First-principles data

RPBE on r2SCAN geometries predicts that Ca diffusion by exchange with a vacancy in orthorhombic MoN (molybdenum mononitride) in No. 62 (on the Mo site, paired with a V_Mo, axes b < c < a) (remark: the same calculation in r2SCAN missed its lab check; the perfect host can distort, which makes this less sure; a structure wasn't relaxed in its final electronic state) has an activation energy of diffusion at a fixed vacancy concentration of 2.42 eV.
r2SCAN on HSE06 geometries gives a Mo interstitial in wurtzite gallium(III) nitride (charge +3, spin 3/2, about Cs symmetry, nucleus: Ga with 4 N at 1.93 to 2.00 Å, 3.68 Å from the atom with the most spin, mean of 2 alike) (remark: the isotropic part lacks core polarization; in a test radical the isotropic part was over 25% off the all-electron value) an A_iso(⁶⁹Ga) of 18.7 MHz and a ⁶⁹Ga anisotropic hyperfine parameter b (A∥ = a + 2b) of 1.49 MHz.
harmonic transition-state theory on RPBE//rev-vdW-DF2 predicts that MoH₂* dissociation to MoH* and H* on Mo/Si-terminated t-MoSi₂(110) has a log10 k_f(200 °C) in s⁻¹ of 3.4, a log10 k_f(300 °C) in s⁻¹ of 5.2, a log10 k_f(400 °C) in s⁻¹ of 6.4 and a base-10 logarithm of the per-site reverse rate constant in s⁻¹ at 300 °C and unit coverages of 11.4.
HSE predicts that interstitial Ir in beta-Si3N4 in P63/m (charge -2, spin 1/2, about C3h symmetry, nucleus: Si with 4 N at 1.71 to 1.74 Å, 3.98 Å from the atom with the most spin, mean of 6 alike) (remark: this charge is never the stable one; the isotropic part lacks core polarization) has a ²⁹Si HFC A_xx (principal value of smallest magnitude) of 0.41 MHz, a middle principal silicon-29 HFC value by magnitude of 1.25 MHz and a largest-magnitude principal component of A(²⁹Si) of 1.61 MHz.
GGA-PBEsol predicts that the band of the Si-O stretch of OH bonded to Si (mixed with the Si-O stretch of O bonded to Hf and Si; the higher in wavenumber of 2 such; one mode per cell) at the reacting site after the step O-H* + O-HfBr3* → (O)2HfBr2* + HBr (earlier: HfBr4 binds at O-H and loses Br as HBr) on amorphous SiO2 with 4.1 OH per nm² (1.5 nm² cell) (remark: not checked against measurements; one small patch, and a learned potential made the glass; the product may have lower forms) has an I_IR per cell (E ⊥ surface) of 44 km/mol.
r²SCAN gives a vacancy on the Se sublattice in zinc blende ZnSe in No. 216 (net magnetization 1 μB (q = +1), 0 μB (q = 0)) (remark: one charge is never the lowest (negative U); such energies were too low in their lab check) a vertical valence-band-to-defect transition energy, initial charge +1 of 1.84 eV.
HSE predicts that an O atom (bonded to 1 Al at 1.95 Å and 3 Hf at 2.15 to 2.25 Å; 4.5 Å from the defect's centre; 1.2 Å into the amorphous HfO2 from the interface) at interstitial H (charge -1; 3.5 Å into the amorphous HfO2 from the interface) in a stack of amorphous HfO2 on amorphous Al2O3 (remark: one small model of the interface; includes a wider rearrangement of the stack) has a q_IAO(O) in the ground state of -0.82 e.
PBEsol on rescaled r2SCAN geometries gives the bound B–vacancy pair, with the vacancy on the Mo site, in cubic Mo₃Si (trimolybdenum silicide) in No. 223 (remark: not checked against measurements) a log10 of the vacancy concentration per host atom required to trap 50% of the B at 100 °C of -48.1, a log10 of the vacancy concentration per host atom required to trap 50% of the B at 400 °C of -26.9 and a log10 of the vacancy concentration per host atom required to trap 50% of the B at 800 °C of -17.0.
r2SCAN with HSE06 band edges gives a Sr atom occupying an Al lattice site in monoclinic GaAl₇N₈ in No. 8 (alloy with ordered site occupancy, 2a crystallographic site with 4 adjacent nitrogen atoms, 1.90 Å away on average, μ_i set to the energy per atom of each pure element) (remark: not converged with the cell's size; not checked against measurements) a defect formation energy with E_F halfway between the VBM and CBM of 4.90 eV and a stable charge state q at midgap E_F of -1 e.
r2SCAN on r2SCAN+rVV10 geometries predicts that an F atom (bonded to 2 Hf of the surface; F-surface Hf 2.06 to 2.16 Å) of reacted ClF3 (split into ClF (on O) and 2 × F (on Hf)) on pristine monoclinic HfO₂(001) (surface coverage 0.95 nm⁻²) (remark: the surface is metastable, as it has a lower form; other products may be lower) has a Bader charge on F in the ground state of -0.74 e, a Bader charge on F in the core-hole state, including the charge of the hole of 0.00 e and a Bader electron gain ΔN of the adsorbate in response to core ionization (overestimates the transferred charge) of 0.16.
PBEsol on rescaled r2SCAN geometries predicts that a free-standing 1.28 nm diameter [001] nanowire of TiSi2 in Fddd (with a the shortest axis and c the longest, 78 atoms per repeat, as Ti26Si52) (remark: partly reconstructed from the ideal cut; functionals differ widely on its moments) has a largest local magnetic moment on any atom of 0.10 Bohr magnetons, a minimum local magnetic moment (negative if antiparallel to the largest) of -0.02 Bohr magnetons and a signed sum of atomic magnetic moments in the 78-atom cell of 0.08 Bohr magnetons.
RPBE at r2SCAN's lattice predicts that a B atom occupying a Be lattice site adjacent to a H interstitial in α-beryllia (charge -4, C1 symmetry, local vibrational mode: the 2nd highest of 2, a bend or wag of H across its bond to B) (remark: the structure may be metastable in r2SCAN) has a harmonic vibrational wavenumber of 1195 cm^-1.